Calculations on Na₃LiRu₂O₆ (space group C2/m) with DFT (r2SCAN) yield a mean spins with what they induce (Ru) of 2 μB.
Calculations on Li₆Pu₂O₇ (space group P1̄) with r2SCAN shifted to the HSE06 gap yield a refractive index at 589 nm (at 26° from c) of 1.77, a refractive index at 589 nm (at 29° from a) of 1.93 and a refractive index at 589 nm (at 16° from b) of 2.03.
Calculations on BaNiZn₃ (space group Pm3̄m) with DFT (r2SCAN) yield a plasma frequency of 2.72 eV, a rms Fermi velocity of 4.60 ×10⁵ m/s and a resistivity times mean free path of 33.8 ×10⁻¹⁶ Ω m².
With DFT (r2SCAN), we obtain for LaAgBiO (space group P4/nmm) a mean Bader charge (La) of 1.96 e, a mean Bader charge (Ag) of -0.02 e, a mean Bader charge (Bi) of -0.58 e and a mean Bader charge (O) of -1.36 e.